The (010) surface of PtNi3Si4 in #11 (8.5 Å thick film) was studied in r²SCAN+rVV10, where its electronic DOS in a window of about ±0.2 eV centered on the Fermi energy equals 0.305 states/eV per atom.

Within DFT-HSE06, TiPdAu in #107 is found to have an electronic DOS in a window of about ±0.2 eV centered on the Fermi energy of 0.338 states/eV per atom and a mean Fermi speed of 5.251 10⁵ m/s.

Nb4InC2P in #187 was studied in r²SCAN+SOC, where its electronic DOS in a window of about ±0.2 eV centered on the Fermi energy equals 0.420 states/eV per atom.

The (100) surface of Hf2TiC2 in #12 (9.5 Å thick film) was studied in DFT-HSE06, where its electronic DOS in a window of about ±0.2 eV centered on the Fermi energy equals 0.410 states/eV per atom.

Within rVV10, the (001) surface of Pd4Te in #114 (8.6 Å thick film) is found to have an electronic DOS in a window of about ±0.2 eV centered on the Fermi energy of 0.825 states/eV per atom.

Within r²SCAN+D3(BJ)-ATM, the (111) surface of Sc6Sn2N in #225 (10.3 Å thick film) is found to have an electronic DOS in a window of about ±0.2 eV centered on the Fermi energy of 1.183 states/eV per atom.

Within BEEF-vdW, the (110) surface of Sc2RuNi in P4/mmm (13.5 Å film) is found to have an electronic DOS in a window of about ±0.2 eV centered on the Fermi energy of 0.596 states/eV per atom.

A (001) film of ScTiIr (~8 Å thick, indexed on the ordered crystal's axes, outermost Sc replaced by Zr) was studied in DFT-HSE06, where its electronic DOS in a window of about ±0.2 eV centered on the Fermi energy equals 0.643 states/eV per atom.

The (10-10) surface of Mn2ZnC in #194 (12.2 Å thick film) was studied in DFT-PBEsol, where its electronic DOS in a window of about ±0.2 eV centered on the Fermi energy equals 0.657 states/eV per atom, its spin polarization near the Fermi level equals 4.98 % and its max. atomic spin moment m_s equals 2.665 Bohr magnetons.

The (11-20) surface of Mo3Co2NiSi3 in #156 (7.6 Å thick film) was studied in DFT-r2SCAN, where its electronic DOS in a window of about ±0.2 eV centered on the Fermi energy equals 0.687 states/eV per atom.

The (100) surface of Sc5GaTe4 in #87 (9.1 Å thick film) was studied in r²SCAN+SOC, where its electronic DOS in a window of about ±0.2 eV centered on the Fermi energy equals 0.669 states/eV per atom.

The (110) surface of PtAu4Ag4 in I4/mmm (12.1 Å film) was studied in DFT-HSE06, where its electronic DOS in a window of about ±0.2 eV centered on the Fermi energy equals 0.192 states/eV per atom.

A sheet of InBi2Te4 in #166 (1-layer-thick film) was studied in HSE06+D3(BJ), where its electronic DOS in a window of about ±0.2 eV centered on the Fermi energy equals 0.424 states/eV per atom.

The (101) surface of Mg2Pt in #140 (6.3 Å thick film) was studied in DFT-PBEsol (remark: doubtful), where its electronic DOS in a window of about ±0.2 eV centered on the Fermi energy equals 0.416 states/eV per atom.

MgY2Sc in #123 was studied in r²SCAN+rVV10, where its electronic DOS in a window of about ±0.2 eV centered on the Fermi energy equals 1.489 states/eV per atom and its mean Fermi speed equals 1.642 10⁵ m/s.

Within DFT-HSE06, the (11-20) surface of Co5Pd in P-3m1 (7.6 Å film) (remark: doubtful: the cells may be in different spin or electronic states, so their differences needn't come from the stated change) is found to have an electronic DOS in a window of about ±0.2 eV centered on the Fermi energy of 0.190 states/eV per atom, a spin polarization near the Fermi level of 19.19 % and a max. atomic spin moment m_s of 2.311 Bohr magnetons.

Within rVV10, HfZrS2Te2 in #8 is found to have an electronic DOS in a window of about ±0.2 eV centered on the Fermi energy of 0.128 states/eV per atom, an arithmetic mean of the Voigt and Reuss shear moduli of 18.62 GPa, a Young's modulus (Voigt–Reuss–Hill average) of 46.63 GPa and a Poisson's ratio from the Hill-averaged bulk and shear moduli of 0.252.

Within vdW-DF2, a (100) film of MnCo4Ni4 (film thickness ~11 Å, plane indexed on the ordered lattice) is found to have an electronic DOS in a window of about ±0.2 eV centered on the Fermi energy of 1.416 states/eV per atom, a spin polarization near the Fermi level of -40.66 % and a max. atomic spin moment m_s of 2.863 Bohr magnetons.

Within DFT-PBEsol, the (10-10) surface of NiPo in #194 (10.8 Å thick film) is found to have an electronic DOS in a window of about ±0.2 eV centered on the Fermi energy of 0.572 states/eV per atom.

La4Zn2In in #166 was studied in DFT-PBEsol, where its electronic DOS in a window of about ±0.2 eV centered on the Fermi energy equals 1.042 states/eV per atom, its C11 equals 53.00 GPa, its C12 equals 52.27 GPa, its C13 equals 17.00 GPa, its C33 equals 86.63 GPa and its C44 equals 7.48 GPa.

Within BLYP, AlB2-type TiB2 in #191 is found to have an electronic DOS in a window of about ±0.2 eV centered on the Fermi energy of 0.145 states/eV per atom.

Within DFT-r2SCAN, the (100) surface of LaPtInGa2 in #129 (4.4 Å thick film) is found to have an electronic DOS in a window of about ±0.2 eV centered on the Fermi energy of 0.406 states/eV per atom.

Within DFT-HSE06, a (110) film of Ta8Zn (about 14 Å thick, with Zr for the outermost Ta) is found to have an electronic DOS in a window of about ±0.2 eV centered on the Fermi energy of 0.933 states/eV per atom.

The (100) surface of Mg2ScZn in #139 (11.3 Å thick film) was studied in DFT (LDA) (remark: doubtful), where its electronic DOS in a window of about ±0.2 eV centered on the Fermi energy equals 0.765 states/eV per atom.